DFT results

We ran RPBE//rev-vdW-DF2 on the reaction Ir(MeCp)(cod)* → Ir(cyclo[C(CH2)CHCHCHCH])(cod)* + H* on Ir(211) precovered with 1.1 (MeCp) per nm² (1.82 nm² cell, cod: 1,5-cyclooctadiene) (remark: an adsorbate's ring lies on the surface, and has nearly left its metal) and found that its energy barrier for the surface reaction from the adsorbed initial state is 0.69 eV.
We ran r2SCAN ΔSCF on a Ga atom (neighbours O at 1.82, 1.83, 1.86 and 1.88 Å; nearest metal Ga at 2.82 Å; 1.96 Å from the defect) at an O vacancy (charge +2; the missing O was bonded to 3 Ga; nearest metals Ga at 2.0 Å, Ga at 2.1 Å, Ga at 2.7 Å, Ga at 2.7 Å and Zn at 3.2 Å) in amorphous Ga-Zn oxide (Ga:Zn = 5:1) (remark: not checked against measurements; a learned potential made the glass; without the cell's charged background, about 0.2 eV higher per unit of positive charge) and found that its Ga 2p binding energy relative to the average for gallium in the defect-free film is 0.23 eV.
When an ordered monolayer of the carboxylic acid C12H22O2 (R-COOH → RCOO* + ½ H2, R = undec-10-enyl) on pristine (110) facet of W is calculated with optB88-vdW on rev-vdW-DF2 geometries (remark: not checked against measurements; a small difference, which magnifies errors; at one density or more, a carboxylate has bent over, and binds through its carbon too), the grafting energy per additional molecule between grafting densities of 3.54 and 4.04 nm⁻² (negative = favourable) is -2.7 eV and the grafting energy per additional molecule between grafting densities of 4.04 and 4.72 nm⁻² (negative = favourable) is -3.5 eV.
We ran PBE0-D3(BJ)//ωB97X-D3(BJ) on the gas-phase dissociation Y(NEtMe)2(OH) → Y(NEtMe)2 + OH (remark: not checked against measurements) and found that its D_0 is 5.21 eV.
When the first intermediate in the aqueous cleavage of the B-N bond of B(NH2)2-NHB(NH2)2 (a cluster model of boron nitride) by acid hydrolysis with H3O⁺ (3 further explicit waters, etchant at 1 mol/L, associative path; at this point: adduct) is calculated with ωB97M-V/SMD//B3LYP-D4, the B–N(leaving group) Wiberg bond index is 0.89, the partial charge on the central B from IAO population analysis is 0.77 e, the partial charge on the leaving nitrogen from intrinsic atomic orbital analysis is -0.85 e and the B-O Wiberg bond order (new bond) is 0.60.
We ran ωB97M-V//ωB97X-D3(BJ) on the vapor-phase conversion of AlH(CH₃)₂ and CF₃ into AlH(CH₂)(CH₃) and CHF₃ by an abstraction mechanism and found that its enthalpy change from reactants to products at 298 K is -34.7 kJ mol⁻¹, its reaction Gibbs energy ΔrG at 100 °C and 1 bar is -32.0 kJ mol⁻¹, its reaction Gibbs energy ΔrG at 200 °C and 1 bar is -31.7 kJ mol⁻¹, its reaction Gibbs energy ΔrG at 300 °C and 1 bar is -31.5 kJ mol⁻¹ and its reaction Gibbs energy ΔrG at 400 °C and 1 bar is -31.4 kJ mol⁻¹.
When a surface O atom (bonded to H and Si, and to Al of the adsorbate; donating an H bond to N; 0.9 Å below the adsorbate-free surface's top heavy atom) beside intact adsorbed AlMe3 on a-Si₂N₂O whose surface holds 1.7 NH₂, 3.4 OH and 3.4 NH per nm² (adsorption density 0.85 nm⁻²) is calculated with HSE06 ΔSCF on r2SCAN+rVV10 geometries (remark: its lab check passed, but had no case like this; one small patch, and a learned potential made the glass; the surface is metastable, as it has a lower form), the EB(O 1s) (adsorbate-free surface E_vac = 0, calibrated to one experimental line) is 537.70 eV and the XPS chemical shift of O 1s from the substrate component is 1.38 eV.
When the reaction Rh(acac)(cod)* → Rh(cod)* + acac* on Rh(111) precovered with 10.2 Si per nm² (1.57 nm² cell, acac: acetylacetonate, cod: 1,5-cyclooctadiene) is calculated with harmonic transition-state theory on optB88-vdW//rev-vdW-DF2 (remark: the same calculation in rev-vdW-DF2 missed its lab check on clean surfaces' barriers; a bond is so stretched that an adsorbate may be little more than its pieces; an adsorbed state may be short-lived; only an estimate, as no saddle converged; may be too fast, as any rise to the separated fragments isn't counted), the log10 k_fwd (s⁻¹) at 200 °C is 9.6, the log10 k_fwd (s⁻¹) at 300 °C is 10.1 and the log10 k_fwd (s⁻¹) at 400 °C is 10.5.
We ran LAK on r2SCAN geometries on an O atom (bonded to 3 In and 1 Zn; 2.90 Å from the defect) at an O vacancy holding one H (charge -1; as H on metal; the missing O was bonded to 3 In and 1 Zn; nearest metals In at 1.9 Å, In at 2.1 Å, In at 2.6 Å, Zn at 2.7 Å and In at 2.9 Å) in amorphous In-Zn oxide (In:Zn = 2:1) (remark: such values missed their lab check; a learned potential made the glass; it may ionize in a larger cell; metals trap two of the electrons, and in HSE06 such forms are almost never as stable as charge +1; the sign means little, as η is near 1) and found that its ¹⁷O quadrupole coupling C_Q (eQV_zz/h) is 1.86 MHz.
We ran ωB97M-V//r2SCAN+rVV10 on the ligand transfer F* + HCOOH → HCOO* + HF, which hands HCOO to a top Zr atom (originally bonded to 5 F and 3 O) on fluorinated m-ZrO₂(1̄11) with 18.0 F/nm² (lateral cell area of 1.33 nm²) (remark: r2SCAN+rVV10 missed its lab check on barriers; the starting site has a lower form; the surface is metastable, as it has a lower form) and found that its E(TS) − E(adsorbed state) is 0.89 eV, its transition-state energy relative to the separated reactants is -0.35 eV and its ETS − E_products(ads) is 0.03 eV.
We ran r2SCAN+rVV10 on the reaction S-S + CH3OH → S-OCH3 + H-S of one molecule with one S-S bond in a-GeS₂ (at a single 2.06 Å bond chosen to give a low transition state, with the attacked S bonded to 1 S and 1 Ge and the departing S bonded to 1 S and 1 Ge at 100° to the bond) (remark: barely checked against measurements; a learned potential made the glass; other bonds change too; probably about 0.2 eV too low, to judge by coupled cluster on molecules; the highest of 2 saddles; a higher saddle may lie on the way) and found that its relative TS energy ΔETS (w.r.t. the gas-phase reactant and guest-free glass) is 2.25 eV and its barrier height from the molecule's lowest-energy configuration adjacent to the bond is 2.91 eV.
When a recoiling Sb atom in AlSb (aluminum antimonide) in F4̄3m, no. 216 (PKA coordinated by 4 Al, 144-atom supercell, 0 K, recoil direction [1 0.08 0.09], 55° from the direction to a bonded neighbor, impact parameter 1.6 Å with the Al atom 4.9 Å ahead, single trajectory, PKA energy 14.3 eV) is calculated with PBEsol on r2SCAN geometries (remark: not checked against measurements), the maximum potential energy along the trajectory relative to the perfect crystal is 10.14 eV.
We ran rev-vdW-DF2 on AlH(CH₃)₂* scission to Al(CH₃)₂* + H* on Al-terminated RuAl (100) precovered by 2.5 C5H4Et (EtCp) nm⁻² (simulation cell of 1.61 nm² in the surface plane) (remark: this method missed its lab check on clean surfaces' barriers; the layer rearranges into a higher form than its reference, and a lower one may exist; the search may have missed a lower arrangement of the layer; the clean surface's cell may differ in width) and found that its ΔΔE_TS (covered − clean, each vs. gas phase) is 1.13 eV.
When interstitial Pt inside the layer in free-standing monolayer 2H-MoTe2 is calculated with HSE06 (remark: such values missed their lab check), the transition level ε(0/−1) measured from the VBM is 1.20 eV, the transition level ε(0/−1) measured down from the CBM is 0.37 eV and the ε(0/-1) vs. vacuum is -4.02 eV.
When heavily doped InGaZnO₄ (R3m) in which 1.4×10²¹ phosphorus atoms per cm³ replace 11.1% of the indium atoms (crystal with Ga and Zn in separate layers, periodic array of neutral dopants, at the undoped r2SCAN lattice, lowest competing form, site symmetry 1) is calculated with r2SCAN (remark: not checked against measurements), the energy relative to the preferred form with site symmetry m is 0.01 eV, the average distance from P to its nearest neighbors is 2.229 Å, the shortest distance from P to an atom in its first coordination shell is 1.688 Å, the maximum nearest-neighbour distance of P is 2.828 Å and the displacement Δr of P relative to the host lattice site is 0.47 Å.
We ran ωB97M-V/C-PCM//B3LYP-D4 on the aqueous cleavage of the Si-O bond of SiF3-OSi(OH)3 (a cluster model of SiO2) by F⁻ (1 further explicit water, etchant at 1 mol/L, associative path) (remark: this method missed its lab check; with so few waters the separated reactants lie too high, so the etchant seems too reactive) and found that its relative free energy of the product complex (PC) at 25 °C, with the sum of the isolated reactants set to zero is -70.0 kJ mol⁻¹.